crystal & space group & theory & energy of formation [eV per atom] \\
\hline
Hf$_{2}$NF$_{2}$ & P$\bar{3}$m1 & r²SCAN+rVV10 & -2.55 \\